Compound & Space group & Theory & Remark & Result \\
\hline
cubic HoRh(111) deposited on rhombohedral Ge$_{4}$As$_{2}$Te$_{7}$(0001) & - & r2SCAN+rVV10 & this method failed a lab check: work of separation & W$_{sep}$ 2.01 J/m^2 \\
tetragonal MgF$_{2}$(100)/cubic GeTe(100) heterojunction & - & r2SCAN+rVV10 with HSE06 band edges & - & E$_{v}$(MgF$_{2}$) - E$_{v}$(GeTe) -6.97 eV; E$_{c}$(MgF$_{2}$) - E$_{c}$(GeTe) 2.38 eV \\
Sr2PdSn6 & Cmce & r²SCAN & - & shear modulus G 28 GPa; tensile modulus 72 GPa \\
orthorhombic Ag$_{3}$Sn(001) deposited on orthorhombic PtSi(100) & - & r2SCAN+rVV10 & - & W$_{sep}$ 1.96 J/m^2; minimum interfacial distance 2.38 angstrom; Φ(Ag$_{3}$Sn) − Φ(PtSi) -0.700 eV \\
hexagonal C(0001) deposited on orthorhombic GeS(100) & - & r2SCAN+rVV10 & - & minimum interfacial distance 3.39 angstrom; interface dipole potential -0.316 eV \\
Eu/InAlAs$_{2}$(110) & - & r²SCAN & - & energy per unit interface area -3.15 J/m^2 \\
hexagonal Cd(0001) deposited on hexagonal Ru(0001) & - & r2SCAN+rVV10 & - & W$_{sep}$ 2.75 J/m^2; minimum interfacial distance 2.66 angstrom; Φ(Cd) − Φ(Ru) -1.13 eV \\
NiGa/GaP(110) & - & r2SCAN with HSE06 band edges & this method failed a lab check: a barrier's change between two contacts on one III–V crystal; this method failed a lab check: a barrier's change between two nitrides or other such compounds on Si or Ge & n-type barrier height 1.31 eV; p-type barrier height 0.927 eV \\
cubic Na(100) deposited on cubic RbH(100) & - & r2SCAN+rVV10 & this method failed a lab check: work of separation & W$_{sep}$ 0.300 J/m^2 \\
Fm-3m YN(100) on Fm-3m MgO(100) & - & r2SCAN+rVV10 with HSE06 band edges & - & E$_{v}$(YN) - E$_{v}$(MgO) 3.17 eV; E$_{c}$(YN) - E$_{c}$(MgO) -2.46 eV \\
SnSe(010) [Cmcm] deposited on tetragonal BaTiO$_{3}$(110), coincidence cell 2 & - & r2SCAN+rVV10 & - & W$_{sep}$ 0.585 J/m^2; minimum interfacial distance 2.18 angstrom; interface dipole potential 0.612 eV \\
ML BiOCl on an Y(0001) electrode & - & r2SCAN+rVV10 & the sheet didn't stay whole & unrelaxed W$_{sep}$ 5.31 J/m^2; interfacial spacing 1.78 angstrom; WF of the contact 3.29 eV; change in E$_{vac}$ after adding the 2D layer 2.03 eV \\